First-principles data

| crystal | symmetry | system | method | electronic DOS in a window of about ±0.4 eV centered on the Fermi energy [states/eV per atom] |
|---|---|---|---|---|
| ZrMoS3Te | P3m1 | Zr-site Ta (Ta_Zr), 1 in 4 | DFT-PBE | 0.477 |